Computed values

When EuBO3 (europium borate) (#167) is calculated with DFT (PBEsol), the energy to promote an f electron to empty band states (Hubbard-I limit) is 8.6 eV. We ran DFT (PBEsol) on SmMgSn2 (#123) and found that its energy to promote an f electron to empty band states (Hubbard-I limit) is 5.7 eV. We ran DFT (PBEsol) on NpCoP (#187) and found that its energy to promote an f electron to empty band states (Hubbard-I limit) is 0.0 eV. We ran DFT (PBEsol) on EuAc3O4Se2 (P3m1) and found that its energy to promote an f electron to empty band states (Hubbard-I limit) is 8.1 eV. We ran DFT (PBEsol) on Ba2EuBiO6 (#2) and found that its energy to promote an f electron to empty band states (Hubbard-I limit) is 6.3 eV. We ran DFT (PBEsol) on YbOCl (ytterbium oxychloride) (#166) and found that its energy to promote an f electron to empty band states (Hubbard-I limit) is 7.6 eV. We ran DFT (PBEsol) on PbFCl-type EuOCl (P4/nmm) and found that its energy to promote an f electron to empty band states (Hubbard-I limit) is 8.5 eV. We ran DFT (PBEsol) on SmMoTe5 (#2) and found that its energy to promote an f electron to empty band states (Hubbard-I limit) is 6.8 eV. We ran DFT (PBEsol) on EuBeSiO4 (#82) and found that its energy to promote an f electron to empty band states (Hubbard-I limit) is 3.5 eV. We ran DFT (PBEsol) on U2AsP (R-3m) and found that its energy to promote an f electron to empty band states (Hubbard-I limit) is 3.7 eV. We ran DFT (PBEsol) on LiPrPtSn (F-43m) and found that its energy to promote an f electron to empty band states (Hubbard-I limit) is 3.9 eV. When CsHoS2 (#194) is calculated with DFT (PBEsol), the energy to promote an f electron to empty band states (Hubbard-I limit) is 6.3 eV. When EuZnSi (P63/mmc) is calculated with DFT (PBEsol), the energy to promote an f electron to empty band states (Hubbard-I limit) is 0.2 eV. When CaEu3Se4 (Cmmm) is calculated with DFT (PBEsol), the energy to promote an f electron to empty band states (Hubbard-I limit) is 1.6 eV. When GdPt4Hg (#216) is calculated with DFT (PBEsol), the energy to promote an f electron to empty band states (Hubbard-I limit) is 8.0 eV. We ran DFT (PBEsol) on EuOBr (europium oxybromide) (#129) and found that its energy to promote an f electron to empty band states (Hubbard-I limit) is 8.4 eV.